DFT results

gaseous Ni(PH2)Cl
functional: ωB97M-V//ωB97X-D3(BJ)
ground-state spin multiplicity (2S+1): 3

gaseous RhCp(vtms)⁺, cation of: (cyclopentadienyl)(vinyltrimethylsilane)rhodium
functional: ωB97M-V//ωB97X-D3(BJ)
multiplicity of the electronic ground state: 2